transition-state theory on optB88-vdW//r2SCAN+rVV10 run on OH-terminated amorphous SiO2 (4.1 OH nm⁻²), PH3 adsorbed, A = 1.45 nm² per cell (remark: not checked against measurements; one patch of a glass that a learned potential made; the slab has a lower form) finished: Arrhenius activation energy of molecular desorption (250 °C) = 0.44 eV, log10 of the rate constant of molecular desorption in s⁻¹ (150 °C) = 9.5, log10 of the rate constant of molecular desorption in s⁻¹ (250 °C) = 10.5, log10 of the rate constant of molecular desorption in s⁻¹ (350 °C) = 11.2, log10 of the rate constant of molecular desorption in s⁻¹ (450 °C) = 11.6
transition-state theory on optB88-vdW//r2SCAN+rVV10 run on clean W(110) surface, bis(cyclopentadienyl)dimethylhafnium adsorbed on a full inhibitor layer of bis(dimethylamino)dimethylsilane (bound by SiMe2(NMe2)2 → SiC4H12N* + C2H6N*; 1.3 per nm²), A = 1.48 nm² per cell (remark: not checked against measurements; with estimated vibrations) finished: Arrhenius activation energy of molecular desorption (250 °C) = 0.77 eV, log10 of the rate constant of molecular desorption in s⁻¹ (150 °C) = 8.6, log10 of the rate constant of molecular desorption in s⁻¹ (250 °C) = 10.3, log10 of the rate constant of molecular desorption in s⁻¹ (350 °C) = 11.5
transition-state theory on r2SCAN+rVV10 run on clean Ru(0001) surface, MoO2Cl2 adsorbed on a full inhibitor layer of (dimethylamino)trimethylsilane (bound by SiMe3(NMe2) → SiC5H14N* + ½ H2; 1.9 per nm²), A = 1.57 nm² per cell (remark: not checked against measurements; it binds more strongly between the inhibitors; with estimated vibrations) finished: Arrhenius activation energy of molecular desorption (400 °C) = 1.19 eV, log10 of the prefactor of molecular desorption in s⁻¹ (400 °C) = 17.4, log10 of the rate constant of molecular desorption in s⁻¹ (250 °C) = 5.9, log10 of the rate constant of molecular desorption in s⁻¹ (400 °C) = 8.5, log10 of the rate constant of molecular desorption in s⁻¹ (550 °C) = 10.1
transition-state theory on r2SCAN+rVV10 run on NH2/NH-terminated amorphous Si3N4 (4.3 NH2/nm², 4.3 NH/nm²), pentakis(dimethylamido)tantalum adsorbed, A = 1.16 nm² per cell (remark: not checked against measurements; one patch of a glass that a learned potential made; the slab has a lower form) finished: Arrhenius activation energy of molecular desorption (250 °C) = 0.94 eV, log10 of the prefactor of molecular desorption in s⁻¹ (250 °C) = 19.0, log10 of the rate constant of molecular desorption in s⁻¹ (150 °C) = 7.8, log10 of the rate constant of molecular desorption in s⁻¹ (250 °C) = 10.0, log10 of the rate constant of molecular desorption in s⁻¹ (350 °C) = 11.4, log10 of the rate constant of molecular desorption in s⁻¹ (450 °C) = 12.4
transition-state theory on rev-vdW-DF2//r2SCAN+rVV10 run on amorphous Al2O3 with 7.2 OH per nm², MoCl5 adsorbed on a full inhibitor layer of 1,2,4-triazole (bound by triazole + OH* → C2H2N3* + H2O; 2.7 per nm²), less one molecule per cell,, 1.11 nm² cell (remark: not checked against measurements; one patch of a glass that a learned potential made; the slab has a lower form; with estimated vibrations) finished: Arrhenius activation energy of molecular desorption (400 °C) = 1.55 eV, log10 of the rate constant of molecular desorption in s⁻¹ (250 °C) = 3.2, log10 of the rate constant of molecular desorption in s⁻¹ (400 °C) = 6.5, log10 of the rate constant of molecular desorption in s⁻¹ (550 °C) = 8.6
transition-state theory on rev-vdW-DF2//r2SCAN+rVV10 run on clean amorphous HfO2, HfCl4 adsorbed, A = 1.19 nm² per cell (remark: this method missed its lab check on desorption; one patch of a glass that a learned potential made; the adsorbed molecule has a nearly broken bond) finished: Arrhenius activation energy of molecular desorption (250 °C) = 3.07 eV, log10 of the rate constant of molecular desorption in s⁻¹ (150 °C) = -19.3, log10 of the rate constant of molecular desorption in s⁻¹ (250 °C) = -12.3, log10 of the rate constant of molecular desorption in s⁻¹ (350 °C) = -7.6, log10 of the rate constant of molecular desorption in s⁻¹ (450 °C) = -4.2
transition-state theory on r2SCAN+rVV10 run on TiN(111) ending in a complete oxygen layer at the would-be nitrogen sites, with every third O atom bonded to H, bis(ethylcyclopentadienyl)ruthenium adsorbed on a full inhibitor layer of trimethoxy(propyl)silane (bound by Si(nPr)(OMe)3 + H* → SiC5H13O2* + CH4O; 1.8 per nm²), A = 1.62 nm² per cell (remark: not checked against measurements; with estimated vibrations) finished: Arrhenius activation energy of molecular desorption (250 °C) = 0.73 eV, log10 of the prefactor of molecular desorption in s⁻¹ (250 °C) = 18.2, log10 of the rate constant of molecular desorption in s⁻¹ (150 °C) = 9.6, log10 of the rate constant of molecular desorption in s⁻¹ (250 °C) = 11.2, log10 of the rate constant of molecular desorption in s⁻¹ (350 °C) = 12.3
transition-state theory on rev-vdW-DF2//r2SCAN+rVV10 run on bare Mo(110), TiCl4 adsorbed, 1.12 nm² cell (remark: this method missed its lab check on desorption; the adsorbed molecule has a nearly broken bond) finished: Arrhenius activation energy of molecular desorption (250 °C) = 3.52 eV, log10 of the rate constant of molecular desorption in s⁻¹ (150 °C) = -25.3, log10 of the rate constant of molecular desorption in s⁻¹ (250 °C) = -17.3, log10 of the rate constant of molecular desorption in s⁻¹ (350 °C) = -11.9, log10 of the rate constant of molecular desorption in s⁻¹ (450 °C) = -8.0